{"formula": "Ru atom inserted into amorphous WN", "case": "initial guess: largest voids, structure relaxed, mean across sites", "xc": "PBEsol on r2SCAN geometries", "remark": "not checked against measurements; a learned potential made the glass", "heat of solution relative to bulk Ru [eV]": 0.49}
{"formula": "NiAl", "sg": "Pm-3m", "case": "Ru on Al's site, rich limits set by the pure elements or spontaneous vacancies, ignoring other compounds", "xc": "DFT-r2SCAN", "remark": "not checked against measurements", "defect formation energy of dissolved Ru, Ni-rich chemical potentials, bulk Ru reference [eV]": 0.89, "defect formation energy of dissolved Ru, Al-rich chemical potentials, bulk Ru reference [eV]": 1.94}